Simulation summary

Q: What does DFT (r2SCAN) give for orthorhombic NbFe₂B (space group Cmcm)?
A: The log-log slope of magnetic moment versus volume is 1.77 and the B is 212 GPa.

Task: estimate the DFT (r2SCAN) result for rhombohedral ScHfPTe (space group R3m).
Answer: number of electrons in occupied 3d states per Sc atom 2.0, centre of gravity of the occupied Sc 3d states with respect to the Fermi energy -2.66 eV, number of electrons in occupied 5d states per Hf atom 3.2, number of electrons in occupied 3p states per P atom 3.9, centre of gravity of the occupied P 3p states with respect to the Fermi energy -4.28 eV and number of electrons in occupied 5s states per Te atom 1.7